At the PBEsol ΔSCF on r²SCAN+rVV10 geometries level, an N atom (in C2H6N; bonded to 2 C, and to 2 Ga of the surface) of the adsorbed product of the step SiMe3(NMe2) → SiMe3* + NMe2* on pristine β-Ga2O3(010) (surface coverage 0.73 nm⁻²) (remark: its lab check passed, but had no case like this; the surface is metastable, as it has a lower form; the product may have lower forms) shows a BE(N 1s) relative to E_vac of the surface prior to adsorption (single-line experimental calibration) of 405.07 eV.

According to HSE06-D3(BJ)//r²SCAN+rVV10, the reaction MoCp2H2 → MoH(C5H5)2* + H* (MoCp2H2 = bis(cyclopentadienyl)dihydridomolybdenum) on a-TiO2 (4.1 OH/nm²) (in-plane cell area 1.46 nm²) (remark: r2SCAN+rVV10 missed its lab check on barriers; one patch of a glass that a learned potential made) has an activation barrier from the adsorbed state of 2.02 eV and a transition-state energy referenced to the reactants at infinite separation of 0.43 eV.

At the rev-vdW-DF2 level, an adlayer of CH3 on Ru(10-11) (0.93 nm² cell) (remark: at best metastable in rev-vdW-DF2; a forced packing, past saturation) shows a work function at an adsorbate density of 11.9 nm⁻² of 4.34 eV, an average Bader charge per adsorbate at a coverage of 11.9 nm⁻² of -0.25 e, a work function at an adsorbate density of 13.0 nm⁻² of 4.05 eV and an average Bader charge per adsorbate at a coverage of 13.0 nm⁻² of -0.25 e.

At the RPBE//rev-vdW-DF2 level, the dissociation of adsorbed Co(CH2CHCH2) into adsorbed Co and adsorbed CH2CHCH2 on the mixed Al/Co-terminated CoAl(110) surface (remark: the program warned about an electronic state; the saddle has no imaginary mode on a rigid slab) shows a forward activation barrier from the adsorbed reactant of 0.98 eV.

At the r²SCAN-D4//ωB97X-D3(BJ) level, the gas-phase dissociative ionization e⁻ + Hf(OMe)4(PH3) → Hf(OMe)4⁺ + PH3 + 2 e⁻ (remark: not checked against measurements) shows a thermodynamic threshold (T = 0 K) of 8.86 eV.

According to HSE06 ΔSCF on r²SCAN geometries, Si(C) in 4H-CSi (P6_3mc, No. 186) (4H polytype, charge 0, on the C site with 4 Si at 1.89 Å, atom: Si with 4 Si at 2.15 Å, part of the defect) (remark: such values missed their lab check; the frozen core may make Si's shifts 10 to 20% too large) has a ΔE_B(Si 2p) relative to the perfect-crystal Si site average of -3.11 eV.

At the transition-state theory on r²SCAN-D4//PBE0-D3(BJ) level, the gas-phase reaction B(nBu)Cl2 → BHCl2 + C4H8 (C4H8: 1-butene) (remark: not checked against measurements) shows a log10 of the high-pressure-limit rate constant in s⁻¹ at 200 °C of -3.9, a log10 of the high-pressure-limit rate constant in s⁻¹ at 300 °C of -0.9 and a log10 of the high-pressure-limit rate constant in s⁻¹ at 400 °C of 1.2.

At the r²SCAN+rVV10 level, a surface N atom (bonded to 4 Ta, and to Si of the adsorbate; 0.3 Å above the adsorbate-free surface's top heavy atom) beside intact adsorbed SiMe2(NMe2)2 on bare cubic TaN(100), distorted (coverage 0.65 per nm²) (remark: the thin slab distorts; the surface is metastable, as it has a lower form; partly dissociated, with a bond stretched by over 18%) shows a shortest N-Ta bond distance of 2.16 Å, a longest N–Ta bond of 2.33 Å and a N–Si(ads) bond length of 1.78 Å.

At the B2GP-PLYP-D3(BJ)//ωB97X-D3(BJ) level, the gas-phase dissociation AlMe3(OH2) → AlMe3 + H2O (remark: not checked against measurements) shows a 0 K bond dissociation energy of 0.64 eV.

According to DFT-PBEsol, a 3-atom Mo nucleus on F-covered α-Al2O3(0001) with an areal density of 15.3 bridging F atoms per nm² (not reacted with the substrate) (remark: the same calculation in r2SCAN+rVV10 missed its lab check; the flat form isn't level) has an energy of the heaped or upright form less the flat-lying form of 0.02 eV.

According to DFT-PBEsol, the band of the O-H stretch of hydrogen-bonded OH bonded to Si (the higher in wavenumber of 2 such; one mode per cell) at the reacting site after the step O-H* + O-Hf(C5H5)(NMe2)2* → (O)2Hf(C5H5)(NMe2)* + HNMe2 (earlier: HfCp(NMe2)3 binds at O-H and loses NMe2 as HNMe2) on amorphous SiO2 with 4.1 OH per nm² (1.5 nm² cell) (remark: such values missed their lab check in r2SCAN+rVV10; one small patch, and a learned potential made the glass; the product may have lower forms) has a vibrational frequency in the harmonic approximation of 3087 cm^-1.

According to RPBE//rev-vdW-DF2, cyclo[CH(SiCl)CHCHCHCH]* → cyclo[CH(Si)CHCHCHCH]* + Cl* on Si-terminated PtSi(011) (b < a < c) (remark: only an estimate, as no saddle converged) has a forward activation barrier from the adsorbed reactant of 0.49 eV.

At the RPBE level, diffusion of the interstitial N along the Σ3 (112)[1-10] symmetric tilt grain boundary in CsCl-type NiAl (remark: not checked against measurements) shows a defect segregation energy with respect to bulk NiAl (negative = bound) of -0.61 eV.

According to RPBE//r²SCAN+rVV10, the etch reaction MgCl2(s) + Hacnac(g) → MgCl(acnac)(g) + HCl(g) (acnac = 4-iminopent-2-en-2-olate) of MgCl2 (bulk) (R-3m) (remark: only r2SCAN+rVV10 has a lab check's verdict) has an overall reaction energy per removed atom of 1.22 eV.

According to transition-state theory on RPBE//r²SCAN+rVV10, the reaction GeH3Cl(g) → GeH3* + Cl* (dissociative adsorption) at the two atoms of one dimer (bare Si and bare Si) on otherwise saturated Cl/Si(001)-(2×1) surface (A_cell = 2.36 nm²) (remark: r2SCAN+rVV10 missed its lab check on barriers) has a log10 of the gas-surface reaction rate per available site (s⁻¹) at a reactant partial pressure of 1 Torr and 1000 °C of 1.7.

According to CCSD(T)//ωB97X-D3(BJ), gaseous SnH(CF3) (name: hydrido(trifluoromethyl)tin) (remark: not checked against measurements) has a vertical ionization energy of 9.60 eV, an adiabatic ionization energy of 9.11 eV, a VEA of 1.65 eV, an EA (adiabatic) of 1.75 eV and an anion VDE of 1.81 eV.

According to rev-vdW-DF2, solid Sn(C6H6NSe)(Me)2Cl (C6H6NSe has SMILES Cc1cccnc1[Se-]) (molecular solid crystallizing in P21/c, primitive cell containing 4 formula units) has a d_avg(Sn–Cl) of 2.515 Å, a d_avg(Sn–Se) of 2.620 Å, a d_avg(Sn–N) of 2.405 Å, a d_avg(Sn–C) of 2.148 Å, a min. intermol. Cl-H dist. of 2.74 Å and a closest intermolecular C···C contact of 3.38 Å.

According to RPBE on rescaled rev-vdW-DF2 geometries, In-doped W(100) (one substitutional In in the topmost layer) (remark: the same calculation in rev-vdW-DF2 missed its lab check on pure metals) has a ΔE for host + InH3(g) → host with In in place of one W + 3/2 H2(g) + W(s) of -3.02 eV and a ΔE_seg (this site minus the equivalent site at 4.6 Å depth) of -3.69 eV.

According to r²SCAN on r²SCAN+rVV10 geometries, one NH3 molecule in hydrogenated amorphous silicon carbide (SiC:H) with 42% H (modelled as Si40C44H60) (at one cell's bottleneck, centred 1.47 Å from the nearest atom of the undisturbed glass, closest contact H to H 1.69 Å) (remark: not checked against measurements; the glass is a bond-switching model; a lower path may be missing) has an activation energy for permeation, from the gas phase to the top of the easiest path through the glass of 1.13 eV and a bottleneck energy of the easiest diffusion path through the glass, relative to the most stable site of 1.27 eV.

According to r²SCAN on HSE06 geometries, interstitial O next to interstitial O in monoclinic HfO2 (P21/c) (charge +1, spin 1/2, about C1 symmetry) has a total spin-up minus spin-down population of the Hf atoms of -0.02 electrons and a total spin-up minus spin-down population of the O atoms of 1.02 electrons.

According to DFT-PBEsol, wurtzite Al0.75Sc0.25N alloyed with Lu at 2.08% of the cation sites (0 GPa, Al35Sc12LuN48 quasirandom supercell, single configuration, one polar domain) (remark: not checked against measurements) has a 33 component of the piezoelectric stress tensor e of 2.36 C m⁻², a 31 component of the piezoelectric stress tensor e of -0.73 C m⁻², a 15 component of the piezoelectric stress tensor e of -0.29 C m⁻² and a substrate-clamped piezoelectric coefficient (e31,f) of -2.10 C m⁻².

According to PW6B95-D3(BJ)//ωB97X-D3(BJ), the protonolysis reaction WCl5 + CH3CH(CH3)OH → W(CH3CH(CH3)O)Cl4 + HCl in the gas phase (remark: the same calculation in ωB97M-V missed its lab check on transition metals' reaction enthalpies; strong spin-orbit coupling is left out) has a heat of reaction ΔH at 298 K of -51.3 kJ mol⁻¹.

According to r²SCAN+rVV10, Gd,Ti-codoped polar orthorhombic (Pca2_1) Hf0.5Zr0.5O2 with Gd on 12.5% and Ti on 6.25% of the cation sites and compensating vacancies on 3.12% of the O sites (cell relaxed to zero stress, single Hf13Zr13Gd4Ti2O62 SQS, all units switched together through Pbcm, oxygen penetrating the cation planes) (remark: not checked against measurements; the polar phase is strongly distorted) has a ferroelectric switching barrier of 142.8 meV per formula unit, an E_reversed − E_initial (dopants fixed in place) of 45.1 meV per formula unit and a spontaneous polarisation along c, taken as half the switched charge of 69.9 μC/cm2.

At the PBE0-D3(BJ)//ωB97X-D3(BJ) level, the appearance of O⁺ from gaseous FeO(OH)2 under electron impact (co-products: Fe(OH)2 + 2 e⁻) (remark: not checked against measurements; the double hybrid and the other functionals disagree) shows a thermodynamic threshold (T = 0 K) of 16.59 eV.

At the DFT-PBEsol level, wurtzite Al0.75Sc0.25N alloyed with Ga at 50% of the cation sites (unstressed, disorder represented by a single Ga24Sc12Al12N48 quasirandom cell) (remark: the same calculation in r2SCAN+rVV10 missed its lab check) shows an ordinary component of the high-frequency dielectric tensor, E ⊥ c of 5.81 and an optical dielectric constant along the c-axis of 6.03.

At the PBEsol + defect scattering theory level, V(Al) in Al3Cu2 (P-3m1, No. 164) (crystallographic position 2d, occupied by Al in the ideal crystal) (remark: not checked against measurements) shows an orientationally averaged specific residual resistivity (dilute limit) of 10.1 μΩ cm per at.%.

At the DFT (LDA) level, wurtzite AlN co-doped with Mg (6.25% of cation sites) and W (2.08% of cation sites) (0 GPa, Al44Mg3WN48 quasirandom supercell, single configuration, one polar domain) (remark: not checked against measurements) shows a C11 of 371 GPa, a C12 of 141 GPa, a C13 of 114 GPa, a C33 of 321 GPa and a C44 of 109 GPa.

At the HISS + transition-state theory with r²SCAN prefactors level, missing oxygen atom in amorphous In-Ga-Zn oxide with In, Ga and Zn in the atomic ratio 3:1:1 (N = 168 atoms, sample 3) (remark: a learned potential made the glass; not checked against measurements; the highest saddle's energy is only estimated) shows a log10 D (cm²/s) at 100 °C, q = +2 of -22.0, a log10 D (cm²/s) at 200 °C, q = +2 of -17.3, a log10 D (cm²/s) at 300 °C, q = +2 of -14.3 and a log10 D (cm²/s) at 400 °C, q = +2 of -12.3.

According to r²SCAN+rVV10, one CO2 molecule in amorphous carbon-doped silicon oxide (SiCOH) with a methyl/Si molar ratio of unity (represented by Si22C22O33H66) (at rest in the lowest-energy site of one cell, centered 1.25 Å from the nearest atom of the pristine glass, shortest contact O–H 2.53 Å) (remark: the glass is a bond-switching model) has a q_Bader(molecule) of -0.03 e, a maximum bond length in the molecule of 1.169 Å, a maximum atomic displacement of the glass of 3.16 Å and an energy cost of deforming the glass of 0.08 eV.

According to r²SCAN + T-matrix and Boltzmann transport, Fe(In) in GaInO4Zn (R3m, No. 160) (1×10²⁰ neutral defects per cm³, each with 5 unpaired electrons, host modeled as ordered) (remark: this method missed its lab check; leaves out scattering by the defect's spin or reorientation; the real, disordered material conducts heat much less well) has an average inverse relaxation time for phonon-defect scattering at 0.5 THz of 0.0069 ns⁻¹, an average inverse relaxation time for phonon-defect scattering at 1 THz of 0.11 ns⁻¹, an average inverse relaxation time for phonon-defect scattering at 1.5 THz of 0.55 ns⁻¹, an average inverse relaxation time for phonon-defect scattering at 2 THz of 1.4 ns⁻¹, an average inverse relaxation time for phonon-defect scattering at 3 THz of 20 ns⁻¹ and an average inverse relaxation time for phonon-defect scattering at 4 THz of 16 ns⁻¹.

According to DFT-r2SCAN, Ta (Im-3m, No. 229) (compressive loading in the [100] direction, uniaxial stress state) has a small-strain Young's modulus of 139 GPa.

At the RPBE//rev-vdW-DF2 level, SiH4* → SiH3* + H* on Si-terminated tetragonal MoSi2(112) with 16.9 preadsorbed Si atoms/nm² (slab cell with a surface area of 1.24 nm²) (remark: the surface itself rearranges; the layer rearranges into a lower form than its reference; the layer has a lower arrangement that the search missed; counts from the reactant's rearranged layer) shows an activation barrier for the back reaction starting from separately adsorbed products of 1.91 eV.